short-circuited Ru(0001)/Hf0.5Zr0.5O2(111)/Ru(0001) capacitor with a polar Pca2_1 film, 6 cation planes thick, ordered alloy, hcp Ru strained to fit the film, abrupt single-domain model, polarization counted from cubic fluorite, polarized from bottom to top, with one added O atom just under cation plane 6 from the bottom (by its place in the cubic fluorite), one per 45 Å², neutral cell / RPBE on r2SCAN+rVV10 geometries (remark: not checked against measurements; the added atom left the layer that it was put in) / formation energy of the inserted oxygen atom relative to O2 at 0 K, uncorrected: -2.69 eV